Sr6Ca6SnSi5 [P-6] was studied in PET-MAD-S 1.6 (machine-learned potential), where its average volume per atom equals 31 A^3/atom. Within r²SCAN, Va_{As}^× (4-fold site) in RbBe4As3 [P4/mmm] (32-atom cell) is found to have a net spin magnetic moment per cell of 0.926 μ_B and a largest on-site spin moment of 0.089 μ_B.